{"formula": "α-cristobalite SiO2(101) with 4.9 single silanols per nm²", "case": "reaction O-Sb(OEt)2* → O-Sb(OH)(OEt)* + CH2=CH2 (alkene elimination; following O-H* + Sb(OEt)3 → O-Sb(OEt)2* + EtOH; the grafted Sb is bonded to one O of the surface), 1.63 nm² cell", "xc": "RPBE//r²SCAN+rVV10", "remark": "not checked against measurements", "activation energy barrier (Ea) [eV]": 2.02, "reverse barrier from the adsorbed products [eV]": 1.49}
{"formula": "Ge(111) with one H on each top Ge atom", "case": "etch step (*Ge)3Ge(OCH3) + HCl(g) → (*Ge)2GeCl(OCH3) + *GeH (HCl breaking the Ge-Ge back bond), 1.25 nm² surface cell", "xc": "HSE06-D3(BJ)//r²SCAN+rVV10", "remark": "r2SCAN+rVV10 missed its lab check on barriers", "intrinsic activation energy (relative to the adsorbed reactant) [eV]": 2.08, "transition-state energy vs. reactants at infinite separation [eV]": 1.61, "Eb,rev [eV]": 1.37}